Within HSE06, a F interstitial in alpha-arsenic triselenide (remark: the guest may have taken a host atom's site) is found to have a nearest-neighbour F–As distance, charge state +3 of 1.77 Å.